First-principles data

An O atom (bonded to 1 Ga and 2 Zn; 2.89 Å from the defect) at interstitial H (charge -1; as H on metal; nearest metals Zn at 1.6 Å, Zn at 1.6 Å, Ga at 2.7 Å, Ga at 3.0 Å and Ga at 3.4 Å) in amorphous Ga-Zn oxide (Ga:Zn = 1:1) was studied in HSE06 on r2SCAN geometries (remark: such values missed their lab check; a learned potential made the glass; usually not the lowest form at this charge; includes a lasting rearrangement of the glass), where its ¹⁷O quadrupolar coupling constant C_Q equals 5.23 MHz.
Within r2SCAN meta-GGA, an O atom (bonded to 2 In and 2 Zn; 3.61 Å from the defect) at an O vacancy holding two H (charge +2; as one H on metal and a hydroxyl; the missing O was bonded to 1 In, 1 Ga and 1 Zn; nearest metals Ga at 1.7 Å, In at 2.3 Å, Zn at 2.4 Å, In at 3.3 Å and Zn at 3.4 Å) in amorphous InGaZnO_x (In/Ga/Zn molar ratio 2/1/2) (remark: such values missed their lab check; a learned potential made the glass) is found to have a ¹⁷O quadrupolar coupling constant C_Q of -1.79 MHz and a quadrupole asymmetry parameter η of 0.68.
Within r2SCAN meta-GGA, an O atom (bonded to 1 In, 2 Ga and 1 Zn; 2.87 Å from the defect) at an O vacancy with one H 3.9 Å away (charge -1; as H on metal; the missing O was bonded to 2 In and 1 Ga; the metals nearest to the vacant site are In at 1.6 Å, In at 2.0 Å, In at 2.9 Å, In at 3.5 Å and Ga at 3.5 Å) in amorphous InGaZnO4 of low density (5.24 g/cm³) (remark: such values missed their lab check; a learned potential made the glass; metals trap two of the electrons, and in HSE06 such forms are almost never as stable as charge +1; the sign means little, as η is near 1) is found to have a ¹⁷O quadrupolar coupling constant C_Q of 2.76 MHz and a quadrupole asymmetry parameter η of 0.93.
Within LAK on r2SCAN geometries, an O atom (bonded to 1 Ga and 2 Zn; 2.89 Å from the defect) at interstitial H (charge -1; as H on metal; nearest metals Zn at 1.6 Å, Zn at 1.7 Å, Zn at 2.9 Å, Zn at 3.1 Å and Zn at 3.2 Å) in amorphous InGaZnO_x (In/Ga/Zn molar ratio 1/3/6) (remark: such values missed their lab check; a learned potential made the glass; usually not the lowest form at this charge; includes a lasting rearrangement of the glass) is found to have a ¹⁷O quadrupolar coupling constant C_Q of 4.11 MHz.
Within r2SCAN with semicore states, an O atom (bonded to 3 Ga at 1.84 to 2.05 Å) in amorphous Ga-Zn oxide (Ga:Zn = 1:2) (defect-free, quenched sample 5) (remark: such values missed their lab check; a learned potential made the glass) is found to have a ¹⁷O quadrupolar coupling constant C_Q of 4.55 MHz.
An O atom (bonded to 3 In and 1 Ga; 3.00 Å from the defect) at an O vacancy (charge +2; the missing O was bonded to 4 In; nearest metals In at 2.5 Å, In at 2.6 Å, In at 2.7 Å, In at 2.8 Å and Ga at 2.9 Å) in amorphous In-Ga oxide (In:Ga = 3:1) was studied in LAK on r2SCAN geometries (remark: such values missed their lab check; a learned potential made the glass), where its ¹⁷O quadrupolar coupling constant C_Q equals 1.39 MHz.
An O atom (bonded to 4 Ga; 2.83 Å from the defect) at an O vacancy holding two H (charge 0; as two H on metals; the missing O was bonded to 3 Ga; nearest metals Ga at 1.9 Å, Ga at 2.1 Å, Ga at 2.6 Å, Ga at 3.0 Å and Ga at 3.4 Å) in Ga-Zn-O in the amorphous phase (Ga:Zn at. ratio 5:1) was studied in LAK on r2SCAN geometries (remark: such values missed their lab check; a learned potential made the glass), where its ¹⁷O quadrupolar coupling constant C_Q equals 2.94 MHz.
Within r2SCAN with semicore states, an O atom (bonded to 1 Ga and 2 Zn at 1.81 to 1.89 Å) in Ga-Zn-O in the amorphous phase (Ga:Zn at. ratio 2:1) (no defects, quench #6) (remark: such values missed their lab check; a learned potential made the glass) is found to have a ¹⁷O quadrupolar coupling constant C_Q of 3.81 MHz.
Within r2SCAN with semicore states, an O atom (bonded to 2 In and 1 Ga at 1.85 to 2.19 Å) in amorphous In-Ga-Zn oxide (In:Ga:Zn = 3:2:1) (defect-free, quenched sample 6) (remark: such values missed their lab check; a learned potential made the glass) is found to have a ¹⁷O quadrupolar coupling constant C_Q of 4.71 MHz.
Within LAK on r2SCAN geometries, an O atom (bonded to 1 In, 1 Ga and 2 Zn; 2.84 Å from the defect) at an O vacancy holding one H (charge -1; as H on metal; the missing O was bonded to 2 In and 2 Zn; nearest metals In at 1.4 Å, In at 2.3 Å, Zn at 2.4 Å, Zn at 3.1 Å and Zn at 3.1 Å) in amorphous In-Ga-Zn oxide (In:Ga:Zn = 2:1:3) (remark: such values missed their lab check; a learned potential made the glass; it may ionize in a larger cell; metals trap two of the electrons, and in HSE06 such forms are almost never as stable as charge +1; the sign means little, as η is near 1) is found to have a ¹⁷O quadrupolar coupling constant C_Q of -2.31 MHz.
An O atom (bonded to 4 In; 3.27 Å from the defect) at an O vacancy (charge +2; the missing O was bonded to 4 In; nearest metals In at 2.1 Å, In at 2.2 Å, In at 2.5 Å, In at 2.7 Å and In at 3.0 Å) in amorphous In-Ga-Zn oxide (In:Ga:Zn = 10:1:1) was studied in LAK on r2SCAN geometries (remark: such values missed their lab check; a learned potential made the glass; includes a lasting rearrangement of the glass), where its ¹⁷O quadrupolar coupling constant C_Q equals 3.31 MHz.
Within LAK on r2SCAN geometries, an O atom (bonded to 3 Ga at 1.84 to 1.99 Å) (the lower in coupling of 2 such) in amorphous Ga2O3 (defect-free, quenched sample 8) (remark: such values missed their lab check; a learned potential made the glass) is found to have a ¹⁷O quadrupolar coupling constant C_Q of 4.75 MHz.
An O atom (neighbours Ga at 2.07 Å (which has 4 O), In at 2.16 Å (4 O), In at 2.18 Å (5 O), Zn at 2.18 Å (5 O); 2.15 Å from the defect) at an O vacancy (charge 0; the missing O was bonded to 2 In and 1 Ga; nearest metals In at 1.6 Å, Ga at 1.7 Å, In at 2.4 Å, Zn at 3.3 Å and In at 3.6 Å) in amorphous InGaZnO_x (In/Ga/Zn molar ratio 5/1/6) was studied in LAK on r2SCAN geometries (remark: such values missed their lab check; a learned potential made the glass; it may ionize in a larger cell), where its ¹⁷O quadrupolar coupling constant C_Q equals -2.19 MHz and its quadrupole asymmetry parameter η equals 0.73.
An O atom (neighbours Ga at 1.85 Å (which has 4 O), Ga at 1.87 Å (4 O), In at 2.12 Å (5 O); 2.42 Å from the defect) at an O vacancy (charge +2; the missing O was bonded to 2 In and 1 Ga; nearest metals Ga at 2.1 Å, In at 2.2 Å, In at 2.3 Å, In at 3.2 Å and Zn at 3.3 Å) in amorphous InGaZnO_x (In/Ga/Zn molar ratio 3/1/1) was studied in LAK on r2SCAN geometries (remark: such values missed their lab check; a learned potential made the glass; includes a lasting rearrangement of the glass), where its ¹⁷O quadrupolar coupling constant C_Q equals 4.73 MHz and its quadrupole asymmetry parameter η equals 0.09.
An O atom (bonded to 3 In and 1 Zn; 2.84 Å from the defect) at an O vacancy (charge 0; the missing O was bonded to 2 In and 1 Zn; nearest metals In at 1.5 Å, In at 1.9 Å, Zn at 2.1 Å, Zn at 3.6 Å and In at 3.6 Å) in In-Zn-O in the amorphous phase (In:Zn at. ratio 2:1) was studied in LAK on r2SCAN geometries (remark: such values missed their lab check; a learned potential made the glass; includes a lasting rearrangement of the glass), where its ¹⁷O quadrupolar coupling constant C_Q equals 2.49 MHz.
Within r2SCAN with semicore states, an O atom (bonded to 2 In and 1 Ga at 1.82 to 2.48 Å) in amorphous InGaZnO_x (In/Ga/Zn molar ratio 1/4/1) (no defects, quench #7) (remark: such values missed their lab check; a learned potential made the glass; the sign means little, as η is near 1) is found to have a ¹⁷O quadrupolar coupling constant C_Q of 4.74 MHz.
An O atom (bonded to 1 Ga and 2 Zn at 1.80 to 1.93 Å) in amorphous InGaZnO_x (In/Ga/Zn molar ratio 1/2/1) (no defects, quench #6) was studied in LAK on r2SCAN geometries (remark: such values missed their lab check; a learned potential made the glass), where its ¹⁷O quadrupolar coupling constant C_Q equals 4.84 MHz.
Within HSE06 on r2SCAN geometries, an O atom (bonded to 2 In and 1 Ga; 2.65 Å from the defect) at an O vacancy holding two H (charge +2; as one H on metal and a hydroxyl; the missing O was bonded to 1 In and 2 Ga; nearest metals Ga at 1.9 Å, In at 2.2 Å, Ga at 2.5 Å, Ga at 2.8 Å and Ga at 3.6 Å) in In-Ga-O in the amorphous phase (In:Ga at. ratio 1:2) (remark: such values missed their lab check; a learned potential made the glass) is found to have a ¹⁷O quadrupolar coupling constant C_Q of 4.91 MHz.
An O atom (bonded to 1 In and 3 Zn; 2.87 Å from the defect) at interstitial H (charge -1; as H on metal; nearest metals Zn at 1.6 Å, Zn at 1.9 Å, In at 2.2 Å, Zn at 3.0 Å and Zn at 3.1 Å) in amorphous In-Zn oxide (In:Zn = 1:3) was studied in LAK on r2SCAN geometries (remark: such values missed their lab check; a learned potential made the glass; usually not the lowest form at this charge), where its ¹⁷O quadrupolar coupling constant C_Q equals 0.99 MHz.
An O atom (bonded to 3 In; 3.10 Å from the defect) at an O vacancy (charge +2; the missing O was bonded to 3 In; nearest metals In at 2.5 Å, In at 2.6 Å, In at 2.6 Å, In at 3.4 Å and In at 3.4 Å) in amorphous In-Zn oxide (In:Zn = 5:1) was studied in LAK on r2SCAN geometries (remark: such values missed their lab check; a learned potential made the glass), where its ¹⁷O quadrupolar coupling constant C_Q equals 5.54 MHz.
An O atom (bonded to 4 In; 3.50 Å from the defect) at interstitial H (charge +1; as a hydroxyl; nearest metals In at 2.7 Å, In at 2.7 Å, In at 2.7 Å, In at 3.2 Å and In at 3.8 Å) in In2O3 in the amorphous phase was studied in HSE06 on r2SCAN geometries (remark: such values missed their lab check; a learned potential made the glass; the structure isn't a minimum in HSE06), where its ¹⁷O quadrupolar coupling constant C_Q equals 2.46 MHz.
Within r2SCAN meta-GGA, an O atom (bonded to 4 Zn; 3.20 Å from the defect) at an O vacancy (charge +2; the missing O was bonded to 2 In and 2 Zn; nearest metals Zn at 2.0 Å, In at 2.4 Å, Zn at 2.6 Å, In at 2.9 Å and Zn at 3.3 Å) in In-Zn-O in the amorphous phase (In:Zn at. ratio 1:5) (remark: such values missed their lab check; a learned potential made the glass) is found to have a ¹⁷O quadrupolar coupling constant C_Q of -1.45 MHz and a quadrupole asymmetry parameter η of 0.86.
Within LAK on r2SCAN geometries, an O atom (bonded to 2 In and 1 Ga; 2.93 Å from the defect) at interstitial H (charge -1; as H on metal; nearest metals In at 1.9 Å, In at 2.3 Å, Ga at 3.0 Å, Ga at 3.1 Å and In at 3.2 Å) in In-Ga-O in the amorphous phase (In:Ga at. ratio 2:1) (remark: such values missed their lab check; a learned potential made the glass; usually not the lowest form at this charge) is found to have a ¹⁷O quadrupolar coupling constant C_Q of 5.50 MHz.
An O atom (bonded to 1 In and 2 Ga; 2.86 Å from the defect) at an O vacancy holding one H (charge +1; as H on metal; the missing O was bonded to 3 In and 1 Zn; nearest metals In at 2.0 Å, Zn at 2.0 Å, In at 2.3 Å, In at 2.4 Å and Ga at 3.2 Å) in amorphous InGaZnO_x (In/Ga/Zn molar ratio 2/1/1) was studied in r2SCAN meta-GGA (remark: such values missed their lab check; a learned potential made the glass), where its ¹⁷O quadrupolar coupling constant C_Q equals 5.42 MHz and its quadrupole asymmetry parameter η equals 0.89.
An O atom (bonded to 2 Ga and 1 Zn; 3.63 Å from the defect) at an O vacancy holding one H (charge -1; as H on metal; the missing O was bonded to 2 Ga and 1 Zn; nearest metals Ga at 1.5 Å, Ga at 1.6 Å, Zn at 2.0 Å, Ga at 3.5 Å and Zn at 3.5 Å) in amorphous InGaZnO_x (In/Ga/Zn molar ratio 1/3/2) was studied in r2SCAN meta-GGA (remark: such values missed their lab check; a learned potential made the glass; metals trap two of the electrons, and in HSE06 such forms are almost never as stable as charge +1), where its ¹⁷O quadrupolar coupling constant C_Q equals 5.67 MHz and its quadrupole asymmetry parameter η equals 0.49.
Within r2SCAN with semicore states, an O atom (bonded to 3 Ga at 1.82 to 1.97 Å) (the higher in coupling of 2 such) in In-Ga-O in the amorphous phase (In:Ga at. ratio 1:5) (no defects, quench #7) (remark: such values missed their lab check; a learned potential made the glass) is found to have a ¹⁷O quadrupolar coupling constant C_Q of 4.11 MHz.
An O atom (bonded to 2 Ga and 2 Zn at 1.90 to 2.15 Å) in amorphous InGaZnO_x (In/Ga/Zn molar ratio 2/3/1) (no defects, quench #8) was studied in r2SCAN with semicore states (remark: such values missed their lab check; a learned potential made the glass; the sign means little, as η is near 1), where its ¹⁷O quadrupolar coupling constant C_Q equals -2.51 MHz.
An O atom (bonded to 1 Ga and 3 Zn; 3.09 Å from the defect) at an O vacancy holding two H (charge 0; as two H on metals; the missing O was bonded to 4 Zn; nearest metals Zn at 2.0 Å, Zn at 2.1 Å, Zn at 2.4 Å, Zn at 2.8 Å and Zn at 2.9 Å) in Ga-Zn-O in the amorphous phase (Ga:Zn at. ratio 1:5) was studied in HSE06 on r2SCAN geometries (remark: such values missed their lab check; a learned potential made the glass; includes a lasting rearrangement of the glass), where its ¹⁷O quadrupolar coupling constant C_Q equals 4.27 MHz.
Within LAK on r2SCAN geometries, an O atom (bonded to 2 In and 2 Zn at 2.00 to 2.20 Å) in amorphous In-Zn oxide (In:Zn = 1:1) (defect-free, quenched sample 7) (remark: such values missed their lab check; a learned potential made the glass) is found to have a ¹⁷O quadrupolar coupling constant C_Q of -0.96 MHz.
An O atom (bonded to 2 In and 1 Ga; 3.51 Å from the defect) at interstitial H (charge +1; as a hydroxyl; nearest metals Zn at 2.4 Å, Ga at 2.5 Å, In at 2.6 Å, In at 2.8 Å and In at 2.9 Å) in amorphous InGaZnO_x (In/Ga/Zn molar ratio 4/1/1) was studied in LAK on r2SCAN geometries (remark: such values missed their lab check; a learned potential made the glass), where its ¹⁷O quadrupolar coupling constant C_Q equals 4.14 MHz.